Computed values

Cd adatom on a free-standing 1T-HfSe2 monolayer with a nearest-neighbour Se divacancy across the layer, one vacancy in the top and one in the bottom face by HSE06+rVV10 on r2SCAN+rVV10 geometries (remark: the same calculation in r2SCAN+rVV10 missed its lab check; the empty opening is metastable) => binding energy (at its deepest site, against the free atom, positive if bound) 1.26 eV, energy relative to the free atom (at the transition state for passing through) 0.03 eV, energy relative to an adatom on the pristine sheet (at its deepest site) -1.00 eV, energy relative to an adatom on the pristine sheet (at the transition state for passing through) 0.29 eV
h-boron nitride, defect pair of C substituting for B and Si substituting for B (C_B–Si_B), at the measured lattice, charge +1, spin 1/2, about C1 symmetry, nucleus: Si with 3 N at 1.68 to 1.74 Å, part of the defect and with the most spin by DD-PBE0 on HSE06 geometries => net spin on the atom (in its Voronoi cell) 0.573 electrons
HfZrO4 (space group Pc), La on Zr's site next to a vacancy of O, an ordered alloy, in its lowest form at each charge by HSE06 (remark: the supercell may bias an open shell's anisotropy; not checked against measurements) => transition level above the valence band top at a hydrostatic volume change of -1.5% (0/-1) 4.588 eV, transition level above the valence band top at a hydrostatic volume change of +1.5% (0/-1) 4.548 eV, transition level above the valence band top at -2% biaxial strain in the (001) plane (0/-1) 4.618 eV, transition level above the valence band top at +2% biaxial strain in the (001) plane (0/-1) 4.533 eV, transition level above the valence band top at -1% strain under uniaxial stress along [100] (0/-1) 4.543 eV, transition level above the valence band top at +1% strain under uniaxial stress along [100] (0/-1) 4.587 eV
the aqueous cleavage of the Si-N bond of Si(OPO(OH)2)(OH)2-NHSiH3 (a cluster model of nitride in phosphoric acid) by water (helped by NH3), 3 further explicit waters, etchant at 1 mol/L, an alternative to the lowest path found, associative path by ωB97M-V/SMD//B3LYP-D4 (remark: this method missed its lab check; ωB97M-V's Si-N barriers are far below those from measured etch rates) => Gibbs energy barrier at 25 °C (largest rise from the reactants or any minimum reached first) 58.8 kJ/mol